Compound & Space group & Case & Theory & Remark & Result \\
\hline
the reaction Al(C2H5)* + H* → Al* + C2H6* on Al-terminated Al3Ti(110) & - & - & rev-vdW-DF2 & this method puts whole depositions too far uphill & surface reaction energy ΔE, each adsorbate in its own cell -0.05 eV \\
gas-phase dissociative ionization e⁻ + InMe(NEt2) → InMe + NEt2⁺ (rearranged) + 2 e⁻ & - & - & B2GP-PLYP-D3(BJ)//ωB97X-D3(BJ) & not checked against measurements & 0 K thermochemical limit for the reaction 6.14 eV \\
chlorine interstitial (Cl_i) in amorphous In-Zn oxide with In:Zn = 1:3 & - & at a site where it rests at charge -1 as a chloride ion, with Cl bonded to Zn at 2.42 Å, Zn at 2.48 Å, Zn at 2.49 Å, Zn at 2.65 Å, Fermi level at the conduction band minimum, against ½Cl2 & DFT-r2SCAN & a learned potential made the glass; not checked against measurements; one site in one model & charged-state formation energy (q = -1) -0.24 eV \\
one H atom on free-standing monovacancy (V_C) graphene & - & at the penetration transition state & rev-vdW-DF2 on r2SCAN+rVV10 geometries & the spin state depends on the k-mesh & net spin moment 0.00 μB \\
near-interface Si dangling bond with three Si back-bonds at HfO$_{2}$/Si(001) & - & 0.7 Å into the Si from interface 2, the lower (001) face of Si against HfO2, total charge 0, reaction: Si• + H2O → Si-OH + H & RPBE & one path at one site in one model; the released atom ends up bonded, not free; an end point may not be fully relaxed; not checked against measurements & formation energy of the initial state from the neutral dangling bond and gas-phase H$_{2}$O -0.05 eV \\
orthorhombic Ni$_{2}$GeP & Pbcm & r2SCAN-relaxed structure, c < b < a & DFT-r2SCAN & - & Sharvin conductance per unit area through the (111) plane 0.718 ×10¹⁵ S/m² \\
gas-phase ion-pair formation e⁻ + SbH2(NEtMe) → SbH(NEtMe)⁺ + H⁻ + e⁻ & - & - & B2GP-PLYP-D3(BJ)//ωB97X-D3(BJ) & not checked against measurements & 0 K thermochemical limit for the reaction 8.56 eV \\
reaction of WOCl$_{4}$ with CH$_{3}$OH to form WO(CH$_{3}$O)Cl$_{3}$ and HCl in the gas phase & - & - & ωB97M-V//ωB97X-D3(BJ) & this method missed its lab check on activation energies & enthalpy of the singlet transition state relative to the separated reactants at 298 K -7.3 kJ/mol \\
w-GaN with 33.3% Sc on the cation sublattice, ordered as complete columns parallel to c & - & stress-free conditions, Ga$_{32}$Sc$_{16}$N$_{48}$ computational cell, concerted polarization reversal of the whole cell via the layered hexagonal geometry & DFT-PBEsol & not checked against measurements & ΔE$_{sw}$ (switching barrier) 192.1 meV per formula unit; energy of the switched state relative to the initial state, with the dopant sites unchanged -0.1 meV per formula unit \\
gaseous LuBr2⁻ & - & singlet, anion of: lutetium dibromide & ωB97X-D3(BJ) & - & Hirshfeld charge on Lu -0.12 e; Hirshfeld charge on each Br atom -0.44 e \\
Si(111) with 100% of its topmost atoms present as Si–H (one H each) & - & gain peak (mostly the symmetric C-H stretch of CH3 bonded to Si) in the infrared difference spectrum (after less before, reacting groups only, field normal to the surface, 20 cm-1 line width) of the step Si-H* + SiMe3(NMe2) → Si-SiMe3* + HNMe2, cell area 1.2 nm² & r2SCAN+rVV10 & not checked against measurements; this method's intensities are noisy on Si and Ge, and weak ones by twofold or more; the product may have lower forms & IR intensity gain per cell, expressed as a single line of equal peak height 14 km/mol \\
pre-reaction complex of the gas-phase ligand exchange RuOF$_{4}$ + AlH$_{3}$ → RuH(O)F$_{3}$ + AlH$_{2}$F & - & singlet spin state & ωB97X-D3(BJ) & - & entropy relative to the separated reactants at 298 K and 1 bar -119.2 J/(mol K); net Hirshfeld charge on the first reactant moiety 0.25 e \\
amorphous In-Ga-Zn oxide (In:Ga:Zn = 4:1:1) & - & O atom (bonded to 1 In, 1 Ga and 1 Zn at 1.80 to 2.13 Å), defect-free, quenched sample 1 & HSE06 on r2SCAN geometries & such values missed their lab check; a learned potential made the glass & nuclear quadrupole coupling constant C_Q of ¹⁷O 4.88 MHz \\
otherwise clean GaAs(111)A-2×2 & - & reaction CH3* → CH3(g) (desorption of a radical) at a surface Ga atom, with a bare neighbouring As atom, 1.66 nm² surface cell & rev-vdW-DF2//r2SCAN+rVV10 & not checked against measurements & energy change on desorption 1.68 eV \\
second intermediate in the aqueous cleavage of the Zr-O bond of Zr(OH)3-OZr(OH)3 (a cluster model of ZrO2) by HO2⁻ (keeping its O-O bond) & - & 3 further explicit waters, etchant at 1 mol/L, a path on which the metal first binds the new group; at this point: with the bond whole and a new group other than water on the metal & ωB97M-V/SMD//B3LYP-D4 & - & Wiberg bond index of the Zr–O bond to the leaving group 0.71; IAO net charge q(Zr) of the central atom 1.69 e; IAO charge q(O) of the leaving atom -0.88 e \\
NH$_{2}$O⁻-mediated Si–N bond breaking in the Si(NH$_{2}$)$_{3}$-NH$_{2}$ cluster model of silicon nitride in water & - & 1 M etchant, 3 more waters treated explicitly, associative channel & PBE0-D3(BJ)/SMD//B3LYP-D4 & this method missed its lab check; the change with temperature is unreliable; ωB97M-V's Si-N barriers are far below those from measured etch rates & common logarithm of the transition-state theory (TST) rate per bond per second in 1 molar etchant at 80 °C 3.0 \\
NH* dissociation into H* and N* on the Si-terminated (10-11) surface of hexagonal MoSi$_{2}$ & - & - & rev-vdW-DF2 & not checked against measurements & surface reaction energy ΔE, each adsorbate in its own cell 0.56 eV \\
gas-phase protolysis SiH3N(CH3)2 + N2H4 → SiH2(N(CH3)2)(NHNH2) + H2 & - & - & ωB97M-V//ωB97X-D3(BJ) & - & 298 K reaction enthalpy -59.6 kJ/mol; reaction Gibbs free energy (T = 100 °C, p = 1 bar) -44.0 kJ/mol; reaction Gibbs free energy (T = 200 °C, p = 1 bar) -39.9 kJ/mol; reaction Gibbs free energy (T = 300 °C, p = 1 bar) -36.0 kJ/mol; reaction Gibbs free energy (T = 400 °C, p = 1 bar) -32.4 kJ/mol \\
gaseous Nb(NtBu)(OH)3 & - & name: (tert-butylimido)trihydroxoniobium & ωB97X-D3(BJ) & - & Hirshfeld charge on Nb 0.91 e; q$_{Hirshfeld}$(NtBu) -0.27 e; Hirshfeld q(OH) per ligand -0.22 e \\
aqueous Si–N cleavage in a silicon nitride cluster model (ring Si(OH)$_{2}$NH(SiH$_{2}$NH)$_{2}$, site Si(OH)$_{2}$-NH, etching species OH⁻) & - & 3 extra explicit H2O, [etchant] = 1 M, associative alternative to the lowest pathway found & PBE0-D3(BJ)/SMD//B3LYP-D4 & this method missed its lab check; ωB97M-V's Si-N barriers are far below those from measured etch rates & activation free energy at 25 °C (largest rise from the reactants or any earlier minimum) 55.5 kJ/mol \\
amorphous InGaZnO4 & - & O atom (of a hydroxyl; neighbours Ga at 1.91 Å (which has 5 O), In at 2.27 Å (6 O), In at 2.57 Å (6 O); H at 0.982 Å; 0.98 Å from the defect) at interstitial H (charge +1; as a hydroxyl; nearest metals Ga at 2.4 Å, In at 2.5 Å, In at 2.7 Å, In at 2.9 Å and In at 3.0 Å), 1 eV broadening, energy scale calibrated to ZnO's measured peak & r2SCAN with half a core hole & not checked against measurements; a learned potential made the glass & absolute height of the 1st of 3 peaks in the oxygen K-edge absorption spectrum 0.89 Mb; absolute height of the 2nd of 3 peaks in the oxygen K-edge absorption spectrum 1.31 Mb; O K-edge NEXAFS cross section at the 3rd of 3 maxima 0.85 Mb \\
gas-phase reaction Cu(dmae)2 → Cu(dmae) + dmae & - & dmae: 2-dimethylaminoethoxo & ωB97M(2)//PBE0-D3(BJ) & not checked against measurements & bond dissociation energy at 298 K (as an enthalpy) 345.0 kJ/mol \\
hexagonal lanthanum sesquioxide & P-3m1 & Hf incorporated on the La sublattice (HfLa) & DFT-r2SCAN & this charge state isn't settled & hafnium Bader net charge at a total defect charge of +1 2.68 e; hafnium Bader net charge at a total defect charge of -1 1.82 e \\
amorphous In-Ga-Zn oxide (In:Ga:Zn = 3:2:1) & - & O atom (neighbours Ga at 1.83 Å (which has 4 O), Zn at 1.86 Å (4 O), In at 2.17 Å (6 O); 2.95 Å from the defect) at an O vacancy (charge 0; the missing O was bonded to 2 In and 1 Zn; nearest metals In at 1.6 Å, In at 2.3 Å, Ga at 2.8 Å, Zn at 2.9 Å and Ga at 3.4 Å) & DFT-r2SCAN & such values missed their lab check; a learned potential made the glass & nuclear quadrupole coupling constant C_Q of ¹⁷O 4.77 MHz; η$_{Q}$ 0.11 \\
amorphous phase of In-Ga-Zn-O with 2:2:1 cation stoichiometry & - & Ga atom (bonded to 5 O; 2.91 Å from the defect) at interstitial H (charge -1; as a hydroxyl; nearest metals Ga at 2.4 Å, Zn at 2.6 Å, Zn at 2.6 Å, In at 2.8 Å and Ga at 2.9 Å) & DFT-r2SCAN & such values missed their lab check; a learned potential made the glass; it may ionize in a larger cell; metals trap two of the electrons, and in HSE06 such forms are almost never as stable as charge +1 & nuclear quadrupole coupling constant C_Q of ⁷¹Ga -9.8 MHz; η$_{Q}$ 0.48 \\
gas-phase reaction Mo(CF3)Cl5 → MoCl5 + CF3 & - & - & PBE0-D3(BJ) & - & interatomic distance from molybdenum to the carbon atom of the leaving ligand in the reactant 2.244 angstrom; total WMBO to the leaving ligand 0.66; compliance-based force constant of the bond that breaks 137 N/m; total Bader charge of the departing ligand in the reactant complex -0.22 e; ΔE$_{elec}$ for dissociation into unrelaxed fragments 100 kJ/mol \\
the gas-phase dissociative electron attachment e⁻ + TiCl(NMe2) → Ti(NMe2) + Cl⁻ & - & - & r2SCAN-D4//ωB97X-D3(BJ) & not checked against measurements; a ground state's spin is unsure & 0 K thermochemical limit for the reaction 1.61 eV \\
polar orthorhombic (Pca21) ZrO2 with Ce on 6.25% of the cation sites & - & clamped to the polar phase's (001) plane at +1% biaxial strain, in its own lowest orientation, one quasi-random Zr30Ce2O64 cell & r2SCAN+rVV10 & not checked against measurements & minimum pseudocubic lattice parameter 5.060 angstrom; median of the three pseudocubic lattice parameters 5.139 angstrom; longest edge of the pseudocubic cell 5.341 angstrom \\
amorphous In-Ga-Zn oxide (In:Ga:Zn = 1:1:4) & - & H atom (neighbours Zn at 1.64 Å (which has 2 O), Zn at 1.71 Å (4 O); nearest O at 2.57 and 2.82 Å) at an O vacancy holding one H (charge -1; as H on metal; the missing O was bonded to 4 Zn; nearest metals Zn at 1.1 Å, Zn at 1.6 Å, Zn at 2.2 Å, Zn at 3.2 Å and Zn at 3.3 Å) & HSE06 on r2SCAN geometries & such values missed their lab check, which had only other elements; a learned potential made the glass; metals trap two of the electrons, and in HSE06 such forms are almost never as stable as charge +1; includes a lasting rearrangement of the glass & ²H quadrupole coupling C_Q (eQV_zz/h) 0.068 MHz; η$_{Q}$ 0.40 \\
CoSi$_{2}$(111) (bare, Si-Co-Si termination) & - & C atom (bonded to 2 F, and to Si and Co of the surface) of intact adsorbed CF2, θ = 0.91 nm⁻² & r2SCAN ΔSCF on r2SCAN+rVV10 geometries & its lab check passed, but had no case like this; at best metastable, as a reacted form is lower & C 1s core-level binding energy relative to E$_{F}$ (calibrated against one experimental peak) 286.55 eV \\
gaseous Sn(OH)(Me-amd)⁻ & - & doublet, rearranged, anion of: (N,N'-dimethylacetamidinato)(hydroxo)tin & ωB97X-D3(BJ) & - & Hirshfeld charge on Sn -0.07 e; integrated spin density on the Sn atom (Hirshfeld partitioning) 0.83 \\
conversion of the ring species cyclo[CH(O)CHCHCHCHCH]* to cyclo[CCHCH(O)CHCHCH]* with release of H* onto Ir(111) & - & - & optB88-vdW//rev-vdW-DF2 & the same calculation in rev-vdW-DF2 missed its lab check & forward barrier E$_{a}$,fwd, referenced to the adsorbed reactant 1.11 eV \\